Computed values

## CuHg2GaS4 in I-42m
PET-OMat-S (machine-learned potential) results
bulk modulus: 59 GPa